tetragonal Zr2N (P42/mnm), +2.4% uniaxial strain along [001] | PET-OMAD-S (machine-learned potential) | energy relative to the unstrained cell 7.542 meV/atom | uniaxial stress, positive in tension 6.163 GPa
rhombohedral Al2Cu4AgNi (R3m) | RPBE | computed band gap 0.00 eV
orthorhombic MoTaO4 (Cmmm) | PBE (remark: doubtful) | net moment 0.00 μB per atom
ordered PbS0.5Se0.5, freestanding sheet | LDA | computed band gap 1.21 eV
monoclinic TaGaCl8 (P2) | PBE+D3(BJ) | energy of formation -1.35 eV per atom
NiAs-type NiTe (P63/mmc), -1.5% biaxial strain in the (0001) plane, other dimensions held | PW91 | density of states within about 0.2 eV of the Fermi level 0.608 states/eV per atom | energy relative to the unstrained cell 6.886 meV/atom | mean in-plane stress, positive in tension -3.954 GPa
ReSeTe, freestanding sheet | r²SCAN (remark: doubtful) | work function 3.69 eV
cubic SnWNi2 (Fm-3m) | revPBE | density of states within about 0.2 eV of the Fermi level 1.089 states/eV per atom | mean Fermi velocity 2.789 10⁵ m/s
monoclinic ordered Sn0.25Ge0.25Si0.5O2 (C2), +0.8% uniaxial strain along [100] | SevenNet-0 (machine-learned potential) | volume 16.4 Å³ per atom
trigonal ordered Ta0.5Nb0.5N (P-3m1), +1.2% biaxial strain in the (0001) plane | PBE | density of states within about 0.2 eV of the Fermi level 0.222 states/eV per atom | energy relative to the unstrained cell 6.850 meV/atom | mean in-plane stress, positive in tension 8.371 GPa
tetragonal Co2RhTa (P4/mmm) | PET-OMat-S (machine-learned potential) | bulk modulus 240 GPa
orthorhombic NiCo4Si10 (Immm), at 8 GPa | LDA | volume 11.8 Å³ per atom
HfTiO4 (C2/m) | MACE-MPA-0 (machine-learned potential) | volume 13.0 Å³ per atom
tetragonal AgLi3Cl3Br (I4mm) | PBE | static permittivity 13.5
orthorhombic SiWO4 (Cmmm) | PBE | volume 9.5 Å³ per atom
monoclinic ordered Ba0.5Sr0.5TiO3 (Cm), +4.5% shear strain between [100] and [010] | PBEsol | mean electron mass 0.62 electron masses
monoclinic RuMoSe2Te2 (P2/m) | PET-OMat-S (machine-learned potential) | shear modulus (Hill average) 54.58 GPa | Young's modulus (Hill average) 137.2 GPa
beta-Co, spins alternating (111) planes | PBEsol (remark: doubtful) | energy relative to the ferromagnetic start 126.7 meV per Co atom
HfZrO4 (Pc), -0.5% biaxial strain in the (001) plane | PBEsol | lattice constant a 5.023 Å | lattice constant b 5.001 Å | lattice constant c 5.249 Å | density 8.406 g/cm³ | mean distance to the nearest neighbour 2.056 Å | shortest distance from O to its first shell of neighbours 2.025 Å
orthorhombic ordered W0.75Mo0.25O3 (Amm2), +1.2% uniaxial strain along [010] | PET-MAD-S 1.6 (machine-learned potential) | volume 14.0 Å³ per atom
orthorhombic ordered Mg0.75Zn0.25Te (Cmmm) | r²SCAN | computed band gap 0.61 eV
cubic ZnTi3 (Pm-3m) | PBEsol | volume 15.5 Å³ per atom
rhombohedral LiSbS2 (R-3m) | PET-OMAD-S (machine-learned potential) | lowest optical phonon at the zone centre (negative if imaginary) 54.88 cm⁻¹
Mn3GaN (Pm-3m) | PBE | energy of formation -0.32 eV per atom
orthorhombic TiSiO4 (Cmmm) | HSE06 | computed smallest direct gap 2.643 eV
rhombohedral Fe2ScY4Mg (R-3m), on the lattice of MgY4ScOs2 | PBE | net moment 0.23 μB per atom
rhombohedral BiSbS3 (R3m) | GW (G₀W₀@PBE) | computed smallest direct gap 0.711 eV
Bi2Sb2Se3Te3 (R3m), +2% uniaxial strain along [11-20] | PBE+D3(BJ) | energy relative to the unstrained cell 2.064 meV/atom | uniaxial stress, positive in tension 1.105 GPa
cubic Mn (Im-3m) | r²SCAN (remark: not the ground state) | net moment 1.16 μB per atom
monoclinic ordered GeS0.125Se0.5Te0.375 (Pm), +4.5% uniaxial strain along [010] | HSE06@PBE | computed smallest direct gap 0.880 eV
LuPtIn2 (P4/mmm) | PET-OMat-S (machine-learned potential) | volume 21.3 Å³ per atom
orthorhombic In4SbBi3 (Pmma), Pmma order with 50% unlike pairs | PET-OMAD-S (machine-learned potential) | volume 28.7 Å³ per atom